Relaxed structures from a DFT study of the gas-phase protolysis WH2Cl4 + H2 → WH3Cl3 + HCl

They can include metastable forms and fragments. Learned potentials proposed many of the starting structures.

The products' complex (4 Cl, 4 H and 1 W atoms, singlet), relaxed in ωB97X-D3(BJ):
9
pbc="F F F"
W 0.094 -0.48 -0.431
Cl -1.377 1.027 -1.335
Cl 0.523 2.016 1.186
Cl -0.053 -2.044 -2.056
Cl 2.336 -0.094 -0.564
H -0.457 -1.833 0.341
H 0.585 -0.804 1.126
H -1.024 -0.325 0.795
H -0.626 2.535 0.938

The products' complex (4 Cl, 4 H and 1 W atoms, singlet), relaxed in ωB97X-V:
9
pbc="F F F"
W 0.083 -0.682 -0.569
Cl -1.204 1.016 -1.363
Cl 0.396 2.454 1.728
Cl -0.143 -2.352 -2.077
Cl 2.247 -0.042 -0.699
H -0.475 -1.955 0.339
H 0.623 -0.87 0.99
H -0.961 -0.383 0.691
H -0.566 2.814 0.961
